We ran GGA-PBEsol on the band of the bend of OH bonded to Ge (one mode per cell) at the reacting site before the step Ge-O-H* + Hf(NMe2)4 → Ge-O-Hf(NMe2)3* + HNMe2 (earlier: GeCl4 binds at O-H and loses Cl as HCl, then H2O replaces the grafted group's Cl with OH, releasing HCl (three times)) on SiO₂(101) (α-cristobalite, 4.9 single silanols/nm²) (cell area 1.6 nm²) (remark: not checked against measurements; rough, from few k-points) and found that its in-plane IR intensity per cell (x + y) is 88 km/mol.
When the aqueous cleavage of the Si-Si bond of Si(OSiH3)(SiH3)2-SiH3 (a cluster model of silicon under its native oxide) by HF2⁻ (3 further explicit waters, etchant at 1 mol/L, associative path) is calculated with LC-ωPBE-D3(BJ)/SMD//B3LYP-D4 (remark: this method missed its lab check), the Gibbs energy change ΔG for forming the prereaction complex from the separated reactants at 25 °C is 32.9 kJ mol⁻¹, the relative Gibbs free energy of TS1 (Si-F bond forming and 2 H transfers, 25 °C, separated reactants set to zero) is 52.9 kJ mol⁻¹, the Gibbs free energy of the first intermediate (adduct) relative to the separated reactants at 25 °C is 50.4 kJ mol⁻¹, the Gibbs free energy change at 25 °C from the separated reactants to the second intermediate, with the bond broken and a new group bonded to the central atom is 97.7 kJ mol⁻¹ and the Gibbs free energy of the product complex relative to the separated reactants at 25 °C is -67.3 kJ mol⁻¹.
We ran r2SCAN meta-GGA on an O atom (bonded to 2 In and 2 Zn; 3.83 Å from the defect) at interstitial H (charge -1; as a hydroxyl; nearest metals Zn at 2.4 Å, Ga at 2.4 Å, Zn at 2.4 Å, Zn at 2.7 Å and Ga at 3.1 Å) in amorphous 2:1:3 indium-gallium-zinc oxide (remark: such values missed their lab check; a learned potential made the glass; it may ionize in a larger cell; metals trap two of the electrons, and in HSE06 such forms are almost never as stable as charge +1; the sign means little, as η is near 1) and found that its ¹⁷O QCC (C_Q) is 2.60 MHz and its quadrupolar asymmetry parameter ηQ is 0.98.
We ran r²SCAN+rVV10 on wurtzite AlN with Be on 8.33% of the cation sites and Ge on 8.33% of the cation sites (stress-free, one quasi-random Al40Be4Ge4N48 cell, uniform polarization reversal through the layered hexagonal structure) (remark: not checked against measurements) and found that its polarization switching barrier is 257.4 meV per formula unit, its energy of the switched state referenced to the as-built state, dopants staying on the same sites is 0.0 meV per formula unit and its ½ΔP on switching, c-axis component is 137.1 μC/cm2.
We ran RPBE on r²SCAN geometries on Zr diffusion via vacancies in NV [P-6m2] (substitutional on the V site, paired with a V vacancy, chemical potentials limited by the elemental phases or spontaneous vacancy formation, competing compounds neglected) (remark: the same calculation in r2SCAN missed its lab check; a structure wasn't relaxed in its final electronic state; diffusion in real samples may be far faster) and found that its V-rich activation energy for diffusion via equilibrium vacancies is 5.81 eV and its N-rich activation energy for diffusion via equilibrium vacancies is 3.87 eV.
We ran DD-r²SCAN on the (Y_Zr + Sc_Hf) complex in HfO₄Zr [Pc] (ordered alloy, ground-state structure in each charge state) (remark: the pair may not be bound; not checked against measurements) and found that its charge-state -2 relaxation volume, Fermi level pinned to the valence band edge is 8.1 Å^3, its relaxation volume of the defect with charge -2, electron chemical potential at the CBM is 3.7 Å^3, its strain derivative of the defect formation energy, dE_f/dε, for biaxial tension in the (001) plane, q = -2, EF at the VBM is -132 meV/% and its ∂E_form/∂ε for [100] uniaxial loading with free lateral relaxation, tensile strain positive, charge -2, Fermi energy at the VBM is 13 meV/%.
When Co on Ge's site in rutile GeO2 [P42/mnm] (charge 0, spin 1/2, about D2h symmetry) is calculated with PBEsol on HSE06 geometries, the spin population summed over all Co atoms is 0.69 electrons, the spin population summed over all Ge atoms is -0.01 electrons and the spin population summed over all O atoms is 0.32 electrons.
We ran PBEsol on HSE06 geometries on a Ge vacancy (charge 0; 4.9 Å into the Si0.5Ge0.5 from the interface; nearest its centre are Ge at 2.0 Å, Si at 2.0 Å and Ge at 2.1 Å) in a stack of coherent Si₀.₅Ge₀.₅/Si(001) heterostructure with Si₀.₅Ge₀.₅ strained to the substrate (remark: atoms' shifts narrowly missed their lab check; one small model of the interface) and found that its initial-state Si 2p binding energy shift due to the defect, for a single atom 4.4 Å from the defect centre is 0.03 eV.
When a surface O atom (bonded to 3 Hf, and to Cl of the adsorbate; 0.5 Å below the adsorbate-free surface's top heavy atom) beside intact adsorbed ClF3 on clean m-HfO₂(-111) (at a coverage of 0.76/nm²) is calculated with r²SCAN+rVV10 (remark: at best metastable, as a reacted form is lower), the shortest O–Hf bond is 2.22 angstrom, the maximum bond distance r_max(O–Hf) is 2.39 angstrom and the bond length between surface O and adsorbate Cl is 1.91 angstrom.
When a short-circuited RhAl/PbZr₀.₅Ti₀.₅O₃/RhAl (001) heterostructure with Rh-terminated RhAl and with PbZr₀.₅Ti₀.₅O₃ in the tetragonal P4mm phase (16 cation planes thick, ending in (Zr,Ti)O2 below and PbO above, ordered alloy, CsCl-type RhAl strained to fit the film, abrupt single-domain model) is calculated with PBEsol with a finer k-mesh on r²SCAN+rVV10 geometries (remark: not checked against measurements; the electrode is strained by up to 5.2%), the ΔE (Pup state minus P_down state) is -0.21 J/m².
When a Cu_Si center in N₂OSi₂ [Cmc2₁] (total magnetization (μB): 2 for q = -1, 1 for q = -2) is calculated with r2SCAN meta-GGA (remark: such barriers missed their lab check, and real ones can be far lower), the Marcus barrier height for hole trapping at the defect with charge -2 is 1.22 eV.
We ran r2SCAN meta-GGA on the F-43m phase of BAs with Se-for-As substitution at 3.12% of the As positions (doping level 1.1×10²¹ cm⁻³) (periodic charge-neutral doping, pristine r2SCAN lattice constants, SOC not included) (remark: not checked against measurements) and found that its v_doped/v_undoped (band velocity at the Fermi surface, supercell folding corrected) is 0.95, its Bloch spectral weight of the unfolded band at the Fermi level EF is 86 %, its Se contribution to the band at the Fermi level is 7.2 % and its projected weight of the undoped band on the atom to be replaced, at the Fermi surface is 1.7 %.
We ran r²SCAN+rVV10 on rescaled rev-vdW-DF2 geometries on interstitial fluorine just below the scandium-terminated (010) surface of ScSi (axes c < a < b, the most weakly bound atom of an adsorbed layer of 5.2 F atoms/nm² (3 per cell), with the others left on the surface, most stable site 2.15 to 4.3 Å deep) (remark: the same calculation in rev-vdW-DF2 missed its lab check on pure metals) and found that its energy relative to adsorbed F is 1.11 eV.
When a regular Si-Si bond with added OH near the interface of Si4O5N2 on Si(001) (d_int = 1.0 Å (in Si, from interface #1)) is calculated with HISS (remark: one site in one model; a lower structure may be missing; not checked against measurements), the energy of the passivation reaction with O₂ and H₂ molecules as atom reservoirs, Fermi level at the mid-gap of Si, exothermic < 0 is -3.83 eV and the E(products) − E(reactants) for passivation by H₂O yielding 1/2 H₂, with εF at silicon midgap is -1.08 eV.
When the reaction N2H4* → 2 NH2* on Mo(110) precovered with 1.7 C6H6 per nm² (1.75 nm² cell) is calculated with r²SCAN+rVV10//rev-vdW-DF2 (remark: not checked against measurements), the ΔE_rxn (species adsorbed separately) is -3.04 eV.
We ran r²SCAN with HSE06 band edges on Pt on Al's site in InAlP2 [P-4m2] (in the growth that favours it most, with chemical potentials relative to the elements of -1.34 eV for Pt and -0.98 eV for Al) (remark: not checked against measurements) and found that its E_form at the VBM (q = +2) is 1.99 eV, its E_form at the VBM (q = +1) is 2.00 eV, its E_form at the VBM (q = 0) is 2.52 eV, its E_form at the VBM (q = -1) is 3.53 eV, its E_form at the VBM (q = -2) is 5.35 eV and its E_form at the VBM (q = -3) is 7.73 eV.
We ran GGA-PBEsol on NiAl (CsCl prototype), Σ5 (210)[001] symmetric tilt GB, W on Ni site (1 solute atom per 0.73 nm²) (remark: not checked against measurements) and found that its effect of solute on work of separation, per solute atom, Rice-Wang (positive = cohesion-enhancing, negative = embrittling), without solute rearrangement to other surface sites is 0.40 eV.
We ran G0W0@ωB97X-D3(BJ)//ωB97X-D3(BJ) on gaseous Ru(CO)(N2) (name: carbonyl(dinitrogen)ruthenium) (remark: not checked against measurements) and found that its binding energy of occupied level 1 counted down from the HOMO, degenerate levels counted once is 7.2 eV, its binding energy of occupied level 2 counted down from the HOMO, degenerate levels counted once is 7.6 eV, its binding energy of occupied level 3 counted down from the HOMO, degenerate levels counted once is 8.0 eV, its binding energy of occupied level 4 counted down from the HOMO, degenerate levels counted once is 8.2 eV, its binding energy of occupied level 5 counted down from the HOMO, degenerate levels counted once is 8.8 eV and its binding energy of occupied level 6 counted down from the HOMO, degenerate levels counted once is 14.3 eV.
We ran TASK on an O vacancy near the interface of amorphous Al₂O₃ on one-layer WSe₂ (layer: amorphous Al₂O₃, distance from interface 2: 2.1 Å, bonded atoms: 3 Al) (remark: one site in one model; shallow levels aren't counted) and found that its energetically favoured defect charge q throughout the energy gap of single-layer WSe₂ is 0.00 e.
We ran RPBE on rescaled r²SCAN geometries on a pair of substitutional magnesium (replacing ruthenium) and interstitial carbon atoms in Ru [P6₃/mmc] (96-site cell, d_pair = 4.51 Å, 1 host neighbor in common, CN(C–Ru) = 6) (remark: not checked against measurements; the interaction reaches far, so further shells and periodic images may matter) and found that its binding energy (positive for attraction) is 0.058 eV.
We ran r²SCAN+rVV10 on Ruddlesden-Popper Ba4Ti3O10 ((001) film at 0% biaxial strain, space group Fmm2) (remark: not checked against measurements) and found that its O-projected weight of the valence band edge is 0.98, its Ti weight at the conduction band minimum (CBM) is 0.90 and its O weight at the conduction band minimum (CBM) is 0.09.
We ran optB88-vdW//rev-vdW-DF2 on the elementary step CH₃OH* → CH₃* + OH* on Rh(111) at an F precoverage of 11.9 nm⁻² (surface cell area 1.01 nm²) (remark: the same calculation in rev-vdW-DF2 missed its lab check on clean surfaces' barriers) and found that its reaction barrier measured from the adsorbed reactant is 2.93 eV, its activation energy of the reverse reaction from the separately adsorbed products is 1.71 eV, its transition-state energy referenced to the vapor-phase reactant is 1.43 eV and its ΔΔE_TS (covered − clean, each vs. gas phase) is 0.30 eV.
When SiH₂I₂/Si-terminated TaSi₂(10-12) with an Cl precoverage of 9.2 nm⁻² (surface cell area 1.53 nm²) is calculated with rev-vdW-DF2 (remark: this method missed its lab check on clean surfaces; the surface itself rearranges; the layer rearranges into a lower form than its reference; it may split as it lands; may include a further rebuilding of the surface; the layer is metastable), the adsorption energy, with more negative values meaning stronger binding is -0.35 eV.
When the aqueous cleavage of the Ga-N bond of Ga(OH)F(H2O)-NHGa(OH)2(H2O) (a cluster model of GaN) by HF2⁻ (3 further explicit waters, etchant at 1 mol/L, an alternative to the lowest path found, a path on which the metal first binds the new group) is calculated with PBE0-D3(BJ)/SMD//B3LYP-D4 (remark: this method missed its lab check; the metal has fewer neighbors than in many solids, so may react far more easily than its film; the metal may hold too few waters; ωB97M-V's barriers on metals are below measured ones; forms with a further bridge, which can be much lower, were left out), the Gibbs free energy of activation ΔG‡ at 25 °C for the greatest climb from the reactants or any previously reached minimum is 56.6 kJ mol⁻¹.
When an H atom (of a hydroxyl; nearest O at 0.974 and 2.08 Å; its O has Zn at 2.07 Å (which has 4 O), In at 2.17 Å (5 O), Zn at 2.21 Å (4 O)) at an O vacancy holding two H (charge +2; as one H on metal and a hydroxyl; the missing O was bonded to 2 In and 2 Zn; nearest metals In at 2.1 Å, Zn at 2.1 Å, Zn at 2.4 Å, In at 2.8 Å and Zn at 3.0 Å) in amorphous In-Zn oxide (In:Zn = 1:2) is calculated with HSE06 on r²SCAN geometries (remark: such values missed their lab check, which had only other elements; a learned potential made the glass), the NQCC C_Q for ²H is 0.271 MHz and the quadrupolar asymmetry parameter ηQ is 0.03.
When the reaction O-Sn(iPr)(NMe2)2* + H2O → O-Sn(iPr)(NMe2)(OH)* + HNMe2 (co-reactant's ligand exchange; following O-H* + Sn(iPr)(NMe2)3 → O-Sn(iPr)(NMe2)2* + HNMe2; the grafted Sn is bonded to one O and two OH of the surface) on hydroxylated β-Ga₂O₃(010) with a terminal-OH coverage of 5.8 per nm² and a bridging-OH coverage of 5.8 per nm² (1.37 nm² surface cell) is calculated with HSE06-D3(BJ)//r²SCAN+rVV10 (remark: r2SCAN+rVV10 missed its lab check on barriers; a barrierless path may exist; a higher saddle may lie on the way; other bonds change too; the barrier may be largely the molecule's release from another site; the path ends above the lowest product, and the step's own rise may be far lower; the reference surface relaxed to a lower form), the effective energy barrier including the desorption step (largest climb from any state to any later state) is 1.16 eV.
When the (Mn_Ga + Cd_Ga) complex in GaN (charge -1, spin 2, about Cs symmetry, nucleus: Ga with 4 N at 1.95 Å, 3.18 Å from the atom with the most spin, mean of 2 alike) is calculated with DD-PBE0 on HSE06 geometries (remark: the sign means little, as η is near 1), the CQ(⁶⁹Ga) is -1.58 MHz.
When adsorbed Fe cluster of size n = 6 on Ir(111) (lowest total energy among the structures sampled, no cluster-surface reaction) is calculated with r²SCAN+rVV10 (remark: this method missed its lab check; the program warned about an electronic state; its magnetic state differs between methods), the average adatom–adatom binding energy per atom of the cluster, isolated-adatom reference (positive = attractive) is 0.14 eV, the reaction energy for cluster(N) → cluster(N−1) + isolated adatom, all adsorbed is 0.20 eV, the E_f/atom, referenced to the bulk metal is 0.23 eV, the Eb = (E_slab + n E_atom − E_cluster/slab)/n is 4.65 eV, the ΔE of fission into supported clusters of size 4 and 2 is 0.42 eV and the ΔE of fission into supported clusters of size 3 and 3 is 0.44 eV.
When an O atom (bonded to 2 Ga and 2 Zn; to 2 Ga and 1 Zn without the defect; 3.21 Å from the defect) at an O vacancy with one H 2.8 Å away (charge -1; as H on metal; the missing O was bonded to 2 In, 1 Ga and 1 Zn; the metals nearest to the vacant site are In at 1.5 Å, In at 2.1 Å, Zn at 2.2 Å, Ga at 2.2 Å and Ga at 3.4 Å) in amorphous 3:1:2 indium-gallium-zinc oxide is calculated with r2SCAN meta-GGA (remark: not checked against measurements; a learned potential made the glass; metals trap two of the electrons, and in HSE06 such forms are almost never as stable as charge +1; without the cell's charged background, about 0.2 eV higher per unit of positive charge; with the core hole its sign may differ), the O 1s binding energy shift without final-state effects, relative to the O average in the defect-free film is 0.23 eV and the defect-induced initial-state shift in the O 1s binding energy of the same atom is 0.08 eV.
When an isolated Au adatom on Cu(110) under 1.5% biaxial compressive strain is calculated with GGA-PBEsol (remark: not checked against measurements), the adatom migration barrier for hopping in the most favorable direction is 0.426 eV, the hopping diffusion barrier along the second easiest direction is 1.096 eV and the activation energy for adatom exchange with a surface atom is 0.321 eV.
We ran RPBE//r²SCAN+rVV10 on the reaction AlMe2(OiPr) → AlMe(OiPr)* + Me* (dissociative adsorption) on bare Al(111) (1.10 nm² cell) (remark: r2SCAN+rVV10 missed its lab check on barriers) and found that its Ea from the adsorbed state is 0.64 eV, its transition-state energy relative to the separated reactants is 0.31 eV and its reverse barrier height Eb,rev is 0.13 eV.
We ran r²SCAN+rVV10 on a single Mo adatom on Au(111) under 1.5% of biaxial compression and found that its energy of the hcp hollow relative to the fcc hollow is 0.032 eV.